At the BLYP level, tetragonal ZnLi₂GeTe₄ in I-4, #82 shows a V/N of 32.7 Å³/atom.
According to vdW-DF2, ZrMo4VN6 in R3 has a V/N of 10.9 Å³/atom.